According to r²SCAN+U, Li2USnCl8 in P-1 has an electron effective mass mn* (density of states) of 11 m0, a CB effective density of states at room temperature of 8.9e+20 cm^-3, a ΔE to next CB (same spin) of 0.37 eV, an energy of the opposite-spin conduction band minimum above the CBM of 1.01 eV, an effective mass of a hole (m*h) of 2.1 m0 and a valence band DOS mass of 3.5 m0.
According to r²SCAN+rVV10, Ag2Hg2US6 in C2/m has a cell volume per atom of 23.2 A^3/atom.
At the r2SCAN level, BiGa2BO6 in C2/c, No. 15 shows an energy separation ΔE to the next valence band of 0.19 eV.
According to r2SCAN, vanadium ruthenium arsenide (V2Ru5As) in Pbam, No. 55 has a formation energy of -0.29 eV/atom.
According to r2SCAN, Co2Rh7 intermetallic in P-31m, No. 162 has an average Bader volume of Co of 10.4 Å³ and an average Bader volume of Rh of 14.1 Å³.
According to r2SCAN, holmium niobium oxide (Ho3NbO7) in P-1, No. 2 has an energy separation ΔE to the next valence band of 0.00 eV.
According to r2SCAN, lead ruthenium fluoride (PbRuF6) in P-1, No. 2 has an average Bader volume of Pb of 21.7 Å³, an average Bader volume of Ru of 10.5 Å³ and an average Bader volume of F of 15.2 Å³.
At the r²SCAN+U level, lithium manganese vanadium oxide (LiMnVO4) in Cmcm, No. 63 shows an electron effective mass mn* (density of states) of 7.6 m0, a CB effective density of states at room temperature of 5.2e+20 cm^-3, a ΔE to next CB (same spin) of 0.00 eV, an effective mass of a hole (m*h) of 7.0 m0, a valence band DOS mass of 7.9 m0 and a valence-band effective DOS at room temperature of 5.6e+20 cm^-3.
According to r²SCAN+U, rubidium chromium uranium oxide (RbCrUO6) in P2_1/c, No. 14 has a ρ_calc of 5.33 g/cm3.
At the r2SCAN level, La2Cu4ZnAl3 in P-4m2 shows a 450 nm reflectance of 53 %, a 550 nm reflectance of 51 %, a 633 nm reflectance of 59 % and a 650 nm reflectance of 62 %.
At the r²SCAN shifted to the HSE06 gap level, Cs2NaTiOF5 in I4mm, No. 107 shows a no(589 nm) of 1.57 and a refractive index for 589 nm light polarised parallel to the c-axis of 1.69.
According to r2SCAN, barium rhodium phosphide (Ba3Rh7P2) in R-3m, No. 166 has an unscreened intraband plasma energy of 3.07 eV, a minimum Drude plasma frequency over polarization directions of 2.86 eV, a ħω of the lowest plasmon of 15.31 eV, a solar absorptance of an opaque sample of 45 %, a daylight transmittance of a 10 nm film of 28 % and a hyperbolic bandwidth of 0.00 eV.
According to r²SCAN+rVV10, β-uranyl dihydroxide has a H 1s orbital occupancy per atom of 0.3 and a DOS-weighted average of E − E_VBM over occupied H 1s states of -5.22 eV.
At the r2SCAN level, Ag8SeS2 in C2/m, No. 12 shows an imaginary dielectric function ε2 (interband only) at 3 eV of 8.2 and an imaginary dielectric function ε2 (interband only) at 5 eV of 6.3.
At the r2SCAN level, zirconium beryllium arsenide (Zr2BeAs) in P2_1/m, No. 11 shows an average Bader volume of Zr of 16.3 Å³, an average Bader volume of Be of 10.7 Å³ and an average Bader volume of As of 24.8 Å³.
At the r2SCAN level, strontium gold zinc germanide (Sr2Au3ZnGe4) in P-4m2, No. 115 shows a magnitude of the Zn quadrupole coupling constant of 7.90 MHz and a highest NQR transition frequency for Zn of 2.37 MHz.
According to r²SCAN+rVV10, Sn4AsSe3 in I4/mmm, No. 139 has a single-crystal elastic constant C11 of 134 GPa, a single-crystal elastic constant C12 of 35.5 GPa, a single-crystal elastic constant C13 of 17.5 GPa, a single-crystal elastic constant C33 of 129 GPa, a single-crystal elastic constant C44 of 15.8 GPa and a single-crystal elastic constant C66 of 15.9 GPa.
At the r2SCAN level, Bi2OSe2 in Ibam shows an average electron effective mass of 0.33 m0.
According to HSE06, strontium tin telluride (Sr4SnTe5) in I4, No. 79 has a theoretical band gap Eg of 2.17 eV.
According to r²SCAN+U+rVV10, TlFeO2Br2 in Pmm2, No. 25 has a magnetization M of 0.00 μ_B/atom.
At the r²SCAN shifted to the HSE06 gap level, NaCuH3 in P-1 shows a theoretical energy difference ΔE (absorption onset minus band gap) of 0.32 eV, an optical absorption edge at 10 μm⁻¹ (direct transitions only) of 2.99 eV, a direct optical absorption coefficient α at λ = 589 nm of 0.00 per μm and a theoretical maximum power conversion efficiency of a 0.5 μm thick solar cell from direct absorption of 6.1 %.
At the HSE06 level, lanthanum zinc bismuth oxide (LaZnBiO) in P4/nmm, No. 129 shows a theoretical direct gap Eg^dir of 0.56 eV and a theoretical Eg (with SOC) of 0.00 eV.
At the r2SCAN level, BaGaSn intermetallic in P3m1, No. 156 shows a hyperbolic bandwidth of 0.00 eV and an interband ε2 averaged over 800–2500 nm of 8.6.
At the r2SCAN level, CaBiGaB2O7 in Cmm2 shows a me*[001] of 0.79 m0, an electron mass parallel to the a-axis of 0.82 m0 and an electron mass parallel to the b-axis of 1.6 m0.